Computed values

Calculations on gaseous Ge(hmds)2⁻ (doublet, anion of: bis(bis(trimethylsilyl)amido)germanium) with ωB97X-D3(BJ) yield a net atomic charge of germanium in the Hirshfeld scheme of 0.03 e, a Hirshfeld charge on each bis(trimethylsilyl)amido ligand of -0.52 e, a Hirshfeld spin density on Ge of 0.67, a lowest Hirshfeld spin population on one bis(trimethylsilyl)amido ligand of 0.15 and a highest Hirshfeld spin population on one bis(trimethylsilyl)amido ligand of 0.18.